First-principles data

Task: estimate the r²SCAN result for the Ca-Mg-Ni-Pt compound Ca6MgNiPt (space group Immm).
Answer: middle principal plasma frequency normalised by the highest 0.92, α_sol (flat surface) 33 %, visible light transmittance of a film 10 nm thick 46 %, −ε′/ε″ (633 nm) 0.97, reflectance at 633 nm 67 % and polarization-dependent reflectance difference (633 nm) 4 points